Formula & System & Method & Result \\
\hline
gaseous GaC8H22N3Si2, the monomer of Ga3(CH2SiMe3)6(N3)3 (CH2SiMe3 has SMILES C[Si](C)(C)[CH2-]) & from the crystal with space group P-1, 2 formula units per primitive cell & rev-vdW-DF2 & dipole moment 3.78 D \\
[WOF$_{4}$(OH)]²⁻ anion in water & octahedral structure, 2S + 1 = 2 & B3LYP-D4/C-PCM with no outer waters & O-H bond length of the most positive H 0.970 Å; zero-point energy 60.0 kJ/mol; coordination number of W 6 \\